First-principles data

When In7GaO12 (C2/c) is calculated with r2SCAN, the frequency of the strongest IR mode is 368 cm^-1, the integrated molar absorption coefficient of the strongest IR band is 1879 km/mol, the sum of IR intensities is 12860 km/mol and the highest LO frequency of the IR-active modes is 629 cm^-1.
We ran r2SCAN+rVV10 and r2SCAN on SrYAgTeSe2 (Cmcm) and found that its frequency of the strongest IR mode is 132 cm^-1, its integrated molar absorption coefficient of the strongest IR band is 512 km/mol, its sum of IR intensities is 1310 km/mol and its highest LO frequency of the IR-active modes is 211 cm^-1.
When Ag2MnP2S6 (C2/c) is calculated with r2SCAN+rVV10 and HSE06, the frequency of the strongest IR mode is 552 cm^-1, the integrated molar absorption coefficient of the strongest IR band is 947 km/mol, the sum of IR intensities is 2968 km/mol and the highest LO frequency of the IR-active modes is 584 cm^-1.
When Rb2Ti(IO3)6 (R-3) is calculated with r2SCAN, the frequency of the strongest IR mode is 628 cm^-1, the integrated molar absorption coefficient of the strongest IR band is 9364 km/mol, the sum of IR intensities is 25267 km/mol and the highest LO frequency of the IR-active modes is 833 cm^-1.
When NiIrSbO6 (P4_2nm) is calculated with r2SCAN+U and HSE06, the frequency of the strongest IR mode is 508 cm^-1, the integrated molar absorption coefficient of the strongest IR band is 2537 km/mol, the sum of IR intensities is 9113 km/mol and the highest LO frequency of the IR-active modes is 782 cm^-1.
We ran r2SCAN+rVV10 and r2SCAN on chalcopyrite InAlAs2 (I-42d) and found that its frequency of the strongest IR mode is 348 cm^-1, its integrated molar absorption coefficient of the strongest IR band is 523 km/mol, its sum of IR intensities is 1120 km/mol and its highest LO frequency of the IR-active modes is 376 cm^-1.
When SrVO2(PO4) (P2_1/c) is calculated with r2SCAN, the frequency of the strongest IR mode is 917 cm^-1, the integrated molar absorption coefficient of the strongest IR band is 1048 km/mol, the sum of IR intensities is 7488 km/mol and the highest LO frequency of the IR-active modes is 1168 cm^-1.
We ran r2SCAN on BaNb4O11 (P6_322) and found that its frequency of the strongest IR mode is 41 cm^-1, its integrated molar absorption coefficient of the strongest IR band is 5752 km/mol, its sum of IR intensities is 37453 km/mol and its highest LO frequency of the IR-active modes is 854 cm^-1.
When GaHfSbO6 (P4_2nm) is calculated with r2SCAN, the frequency of the strongest IR mode is 410 cm^-1, the integrated molar absorption coefficient of the strongest IR band is 2360 km/mol, the sum of IR intensities is 8257 km/mol and the highest LO frequency of the IR-active modes is 798 cm^-1.
When Ba2InO3Cl (P4/nmm) is calculated with r2SCAN, the frequency of the strongest IR mode is 248 cm^-1, the integrated molar absorption coefficient of the strongest IR band is 1125 km/mol, the sum of IR intensities is 3805 km/mol and the highest LO frequency of the IR-active modes is 615 cm^-1.
We ran r2SCAN+rVV10 and r2SCAN on α-SeO2 and found that its frequency of the strongest IR mode is 504 cm^-1, its integrated molar absorption coefficient of the strongest IR band is 581 km/mol, its sum of IR intensities is 2320 km/mol and its highest LO frequency of the IR-active modes is 945 cm^-1.
We ran r2SCAN on CsHIF7 (P-1) and found that its frequency of the strongest IR mode is 2561 cm^-1, its integrated molar absorption coefficient of the strongest IR band is 3867 km/mol, its sum of IR intensities is 6278 km/mol and its highest LO frequency of the IR-active modes is 2662 cm^-1.
When RbC3O3 (C2/m) is calculated with r2SCAN, the frequency of the strongest IR mode is 1520 cm^-1, the integrated molar absorption coefficient of the strongest IR band is 2354 km/mol, the sum of IR intensities is 4696 km/mol and the highest LO frequency of the IR-active modes is 1628 cm^-1.
We ran r2SCAN on SrBiNbO6 (P-31c) and found that its frequency of the strongest IR mode is 233 cm^-1, its integrated molar absorption coefficient of the strongest IR band is 3144 km/mol, its sum of IR intensities is 8922 km/mol and its highest LO frequency of the IR-active modes is 644 cm^-1.
We ran r2SCAN+rVV10 and r2SCAN on Ba2GeTe2Se2 (P2_1/m) and found that its frequency of the strongest IR mode is 239 cm^-1, its integrated molar absorption coefficient of the strongest IR band is 212 km/mol, its sum of IR intensities is 1011 km/mol and its highest LO frequency of the IR-active modes is 281 cm^-1.
When NiCoMnF6 (P4_2nm) is calculated with r2SCAN+U and HSE06, the frequency of the strongest IR mode is 408 cm^-1, the integrated molar absorption coefficient of the strongest IR band is 980 km/mol, the sum of IR intensities is 2064 km/mol and the highest LO frequency of the IR-active modes is 530 cm^-1.
When Y6TeO12 (R-3) is calculated with r2SCAN, the frequency of the strongest IR mode is 391 cm^-1, the integrated molar absorption coefficient of the strongest IR band is 4084 km/mol, the sum of IR intensities is 15620 km/mol and the highest LO frequency of the IR-active modes is 693 cm^-1.
We ran r2SCAN and HSE06 on Cu4PtO5 (P2/m) and found that its frequency of the strongest IR mode is 562 cm^-1, its integrated molar absorption coefficient of the strongest IR band is 1083 km/mol, its sum of IR intensities is 3585 km/mol and its highest LO frequency of the IR-active modes is 654 cm^-1.
We ran r2SCAN on Bi2Ti2O7 (C2/m) and found that its frequency of the strongest IR mode is 630 cm^-1, its integrated molar absorption coefficient of the strongest IR band is 4177 km/mol, its sum of IR intensities is 15324 km/mol and its highest LO frequency of the IR-active modes is 871 cm^-1.
We ran r2SCAN+rVV10 and r2SCAN on orthorhombic SiSe2 and found that its frequency of the strongest IR mode is 377 cm^-1, its integrated molar absorption coefficient of the strongest IR band is 746 km/mol, its sum of IR intensities is 903 km/mol and its highest LO frequency of the IR-active modes is 475 cm^-1.
We ran r2SCAN on Zn3Ga2Se6 (R3) and found that its frequency of the strongest IR mode is 236 cm^-1, its integrated molar absorption coefficient of the strongest IR band is 523 km/mol, its sum of IR intensities is 1982 km/mol and its highest LO frequency of the IR-active modes is 271 cm^-1.
We ran r2SCAN on orthorhombic AgSCN (Pnnm) and found that its frequency of the strongest IR mode is 2162 cm^-1, its integrated molar absorption coefficient of the strongest IR band is 450 km/mol, its sum of IR intensities is 746 km/mol and its highest LO frequency of the IR-active modes is 2179 cm^-1.
When RbNdP4O12 (C2/c) is calculated with r2SCAN, the frequency of the strongest IR mode is 990 cm^-1, the integrated molar absorption coefficient of the strongest IR band is 2481 km/mol, the sum of IR intensities is 13000 km/mol and the highest LO frequency of the IR-active modes is 1350 cm^-1.
We ran r2SCAN on OsGa2 (Fddd) and found that its frequency of the strongest IR mode is 138 cm^-1, its integrated molar absorption coefficient of the strongest IR band is 497 km/mol, its sum of IR intensities is 1528 km/mol and its highest LO frequency of the IR-active modes is 284 cm^-1.
We ran r2SCAN+U and HSE06 on Mg2Ta2VO8 (C2/c) and found that its frequency of the strongest IR mode is 479 cm^-1, its integrated molar absorption coefficient of the strongest IR band is 1567 km/mol, its sum of IR intensities is 11295 km/mol and its highest LO frequency of the IR-active modes is 859 cm^-1.
We ran r2SCAN+U and HSE06 on Ca2HfWO6 (P2_1/c) and found that its frequency of the strongest IR mode is 538 cm^-1, its integrated molar absorption coefficient of the strongest IR band is 1400 km/mol, its sum of IR intensities is 11003 km/mol and its highest LO frequency of the IR-active modes is 726 cm^-1.
We ran r2SCAN on CoSbS (Pbca) and found that its frequency of the strongest IR mode is 214 cm^-1, its integrated molar absorption coefficient of the strongest IR band is 165 km/mol, its sum of IR intensities is 845 km/mol and its highest LO frequency of the IR-active modes is 356 cm^-1.
We ran r2SCAN and HSE06 on Sr2Fe2OS2F2 (I4/mmm) and found that its frequency of the strongest IR mode is 474 cm^-1, its integrated molar absorption coefficient of the strongest IR band is 1377 km/mol, its sum of IR intensities is 4222 km/mol and its highest LO frequency of the IR-active modes is 544 cm^-1.
We ran r2SCAN on Mg2GaVO6 (R3) and found that its frequency of the strongest IR mode is 483 cm^-1, its integrated molar absorption coefficient of the strongest IR band is 2016 km/mol, its sum of IR intensities is 9816 km/mol and its highest LO frequency of the IR-active modes is 825 cm^-1.
When CaGaAlSe4 (P4/nbm) is calculated with r2SCAN+rVV10 and r2SCAN, the frequency of the strongest IR mode is 326 cm^-1, the integrated molar absorption coefficient of the strongest IR band is 605 km/mol, the sum of IR intensities is 2199 km/mol and the highest LO frequency of the IR-active modes is 421 cm^-1.
We ran r2SCAN+rVV10 and r2SCAN on NaI·2H2O (P-1) and found that its frequency of the strongest IR mode is 3585 cm^-1, its integrated molar absorption coefficient of the strongest IR band is 1517 km/mol, its sum of IR intensities is 5238 km/mol and its highest LO frequency of the IR-active modes is 3657 cm^-1.
When Ba2P2S6 (P2_1/c) is calculated with r2SCAN+rVV10 and r2SCAN, the frequency of the strongest IR mode is 588 cm^-1, the integrated molar absorption coefficient of the strongest IR band is 654 km/mol, the sum of IR intensities is 2518 km/mol and the highest LO frequency of the IR-active modes is 623 cm^-1.